Computed values

[r²SCAN] an O vacancy near the interface of nitrided SiO2 on 4H-SiC(11-20), 4.6 Å into the amorphous SiO2 from interface 1, at a site bonded to 2 Si (remark: one site in one model; the same calculation in HSE06 missed its lab check): effective U for charge state +1 = -2.20 eV